Calculated properties

## AgAu2NpSe6 (C2/m)
r²SCAN+rVV10 results
volume: 25.3 Å³/atom

## ordered GaAs0.6P0.4 (Imm2), light: lamp, lifetime: 1, gap: HSE06, bands: semilocal
a photovoltaic cell's simulation (drift-diffusion, with HSE06's gap and AMSET on r²SCAN's bands) results
cell efficiency under the lamp: 30.8 %
open-circuit voltage under the lamp: 0.83 V
short-circuit current per watt under the lamp: 472 mA/W
fill factor under the lamp: 79 %

## MnNbP2O6 (P1)
r²SCAN+U+rVV10 results
remark: the magnetic order is undecided
largest atomic moment: 4.23 μB
magnetisation: 0.13 T
size of the spin polarisation at Fermi level: 10 %
lead of parallel spins over the best other order: -7 meV per magnetic atom

## Zn2Ga2O5 (Cmc2_1)
r²SCAN results
volume: 10.5 Å³/atom

## GeC (P21/m)
r²SCAN+rVV10 results
formation energy: 0.05 eV/atom

## MgTa2Mn (P4/nmm)
r²SCAN results
formation energy: -0.02 eV/atom

## SrCuMn2O5 (P2/c)
r²SCAN+U results
largest atomic moment: 3.29 μB
magnetisation: 0.00 T
lead of parallel spins over the best other order: -33 meV per magnetic atom

## MnCo2CuInSi (Cm)
r²SCAN results
net magnetic moment: 1.13 μB/atom